When X2-Sc2SiO5 (space group C2/c, No. 15) is calculated with DFT-LDA, the calculated band gap Eg is 4.33 eV.